DFT results

Task: estimate the PBE result for a sheet of TiSnSe4.
Answer: vacuum work function 5.67 eV

Q: What does PBEsol give for a two-dimensional (2D) nanosheet of hafnium zirconium tin telluride (HfZrSn2Te8) (both in-plane lattice constants changed by +0.75%)?
A: The vacuum work function is 5.05 eV.

Task: estimate the PBE result for a two-dimensional (2D) nanosheet of VSnSSe3.
Answer: vacuum work function 5.47 eV

Task: estimate the LDA result for a two-dimensional (2D) nanosheet of Sn4S5Te2Se (both in-plane lattice constants changed by +0.5%) (remark: doubtful).
Answer: vacuum work function 5.19 eV

Task: estimate the HSE03 result for a two-dimensional (2D) nanosheet of HfSnSe2Te2 (remark: doubtful: this k-mesh is coarse for a metal).
Answer: vacuum work function 5.60 eV

Q: What does PBE give for a two-dimensional (2D) nanosheet of Ni2PClBr2 (remark: doubtful)?
A: The vacuum work function is 5.54 eV.

Task: estimate the PBEsol result for a two-dimensional (2D) nanosheet of molybdenum rhenium selenide (MoReSe4) (-0.8% in-plane uniaxial strain perpendicular to the shortest lattice vector).
Answer: vacuum work function 4.35 eV

Task: estimate the MS2 result for a two-dimensional (2D) nanosheet of NbWS2Te2 (remark: doubtful).
Answer: vacuum work function 4.95 eV